Calculated properties

formula & space group & case & functional & remark & result \\
\hline
Ti2Co3Al & R-3m & - & DFT-PBEsol & - & DOS within ~0.2 eV of E_F 0.916 states/eV per atom; G_H 101.0 GPa; E_VRH 258.6 GPa; elastic stiffness constant C11 361.5 GPa; elastic stiffness constant C12 108.7 GPa; elastic stiffness constant C13 121.2 GPa \\
MnFeCo3PtNi2 & P2/m & +3.6% biaxial strain in the (001) plane & HSE12 & - & DOS within ~0.2 eV of E_F 0.211 states/eV per atom; DOS spin polarization near E_F -27.14 %; highest spin moment of any atom 4.050 Bohr magnetons \\
V4ZnAlC2 & P-6m2 & +1% uniaxial strain along [1-100] & r2SCAN+D3(BJ) & - & DOS within ~0.2 eV of E_F 0.590 states/eV per atom; elastic strain energy 1.064 meV/atom; uniaxial tensile stress (negative in compression) 3.068 GPa \\
Sc5PSe4 & I4/m & - & r2SCAN-L & - & DOS within ~0.2 eV of E_F 0.509 states/eV per atom \\
K2BaPtO4 & I-4m2, no. 119 & - & WC & - & DOS within ~0.2 eV of E_F 1.338 states/eV per atom \\
Hf2CrMn3 & R-3m, no. 166 & - & DFT (r2SCAN) & doubtful & DOS within ~0.2 eV of E_F 0.515 states/eV per atom; DOS spin polarization near E_F 30.12 %; highest spin moment of any atom 2.158 Bohr magnetons \\
delafossite PdCoO2 & R-3m & -2% uniaxial strain along [0001] & DFT-PBEsol & - & DOS within ~0.2 eV of E_F 0.152 states/eV per atom; average Fermi velocity 5.598 10⁵ m/s; elastic strain energy 6.291 meV/atom; uniaxial tensile stress (negative in compression) -9.772 GPa \\
Lu2RuIr & Fm-3m, no. 225 & with the lattice vectors of Sc2RuIr & TASK & - & DOS within ~0.2 eV of E_F 0.329 states/eV per atom; average Fermi velocity 10.06 10⁵ m/s \\
TaTi3C2Si2 & Pmm2, no. 25 & - & OFR2 & doubtful: the average over energy may be far from the value at the Fermi level itself, and can even change the other way & DOS within ~0.2 eV of E_F 0.530 states/eV per atom \\
CoPtPdNi5 & P4/mmm, no. 123 & - & DFT-PBEsol & - & DOS within ~0.2 eV of E_F 1.411 states/eV per atom; DOS spin polarization near E_F -69.43 %; highest spin moment of any atom 1.860 Bohr magnetons \\
Ca2WInO6 & Fm-3m, no. 225 & at 8 gigapascals & DFT (LDA) & doubtful: the average over energy may be far from the value at the Fermi level itself, and can even change the other way & DOS within ~0.2 eV of E_F 0.696 states/eV per atom \\
Li2MgSn & F-43m, no. 216 & - & revTPSS & - & DOS within ~0.2 eV of E_F 0.089 states/eV per atom \\